DFT results

clean Ir(111) surface, surface Ir atom (bonded to 9 Ir, and to C and Co of the adsorbate; 0.3 Å above the adsorbate-free surface's top heavy atom; one of 2 alike) beside reacted dicobalt hexacarbonyl tert-butylacetylene (split into C10H9Co2O4 (on Ir), 2 × CO (on Ir) and H (on Ir)), coverage 0.63 per nm²; PBEsol ΔSCF on r2SCAN+rVV10 geometries (remark: its lab check passed, but had no case like this; other products may be lower); core-level Ir 4f7/2 binding energy (from the Fermi level, calibrated to one measured line): 60.99 eV; core-level Ir 4f7/2 binding-energy shift (relative to the substrate's own line): 0.19 eV